Calculated properties

Task: estimate the r2SCAN result for SnCo2Hf2 (space group P4/mbm, No. 127).
Answer: states at Fermi level with spin-orbit coupling 0.24 per eV per atom

Task: estimate the HSE06 result for UHg2KCl6 (space group Fm-3m, No. 225).
Answer: sizes of the largest moments within atomic spheres (U) 1.06 μB

Q: What does r2SCAN give for Ti2LaBa3O9 (space group P-3m1, No. 164)?
A: The quadrupole coupling size (Ti) is 8.22 MHz and the highest NQR line (Ti) is 1.76 MHz.

Q: What does r2SCAN give for ScPd5Al4 (space group P4/mmm)?
A: The electrons per atom (filled shells, Sc 3d) is 1.8, the band centre from the Fermi level (filled shells, Sc 3d) is -2.20 eV, the electrons per atom (filled shells, Pd 4d) is 9.3, the band centre from the Fermi level (filled shells, Pd 4d) is -4.03 eV, the electrons per atom (filled shells, Al 3p) is 2.2 and the band centre from the Fermi level (filled shells, Al 3p) is -4.24 eV.

Q: What does r2SCAN give for Sr2Cu5Al5 (space group Amm2)?
A: The reflectance (450 nm) is 57 %, the reflectance (550 nm) is 61 %, the reflectance (633 nm) is 58 % and the reflectance (650 nm) is 58 %.

Q: What does r2SCAN+rVV10 give for Na3SbTe3 (space group P213, No. 198)?
A: The electron density of states mass is 9.6 m_e, the effective density of conduction states at 300 K is 7.5e+20 per cm³, the distance to the next conduction band is 0.00 eV, the hole mass is 3.1 m_e, the hole density of states mass is 13 m_e and the effective density of valence states at 300 K is 1.2e+21 per cm³.

Q: What does HSE06 give for CoY6Te5 (space group C2/m, No. 12)?
A: The sizes of the largest moments within atomic spheres (Co) is 1.50 μB and the sizes of the largest moments within atomic spheres (Y) is 0.12 μB.

Q: What does r2SCAN give for IrRhNiSc (space group Pmmm, No. 47)?
A: The interband ε2 (3 eV) is 16 and the interband ε2 (5 eV) is 8.9.

Q: What does r2SCAN+rVV10 give for Zr2BaSe4 (space group Cmcm, No. 63)?
A: The mean Bader basin volume (Ba) is 25.4 Å³, the mean Bader basin volume (Zr) is 14.9 Å³ and the mean Bader basin volume (Se) is 30.7 Å³.

Q: What does r2SCAN give for Cr2P (space group P-62m, No. 189)?
A: The states at the Fermi level per eV per atom of its element (Cr 3d) is 0.71 and the states at the Fermi level per eV per atom of its element (P 3p) is 0.14.

Q: What does r2SCAN give for AgYCaGe (space group F-43m, No. 216)?
A: The unscreened plasma energy of free electrons is 3.82 eV, the lowest plasmon is 12.17 eV, the sunlight absorbed by an opaque piece is 47 %, the daylight through a 10 nm film is 29 % and the mean interband ε2 from 800 to 2500 nm is 17.

Q: What does r2SCAN give for Sc3Hf2Zr (space group P21/m)?
A: The interband ε2 (0.5 eV) is 40, the interband ε2 (0.75 eV) is 36, the interband ε2 (1 eV) is 30, the interband ε2 (1.25 eV) is 27, the interband ε2 (1.5 eV) is 21 and the interband ε2 (2 eV) is 22.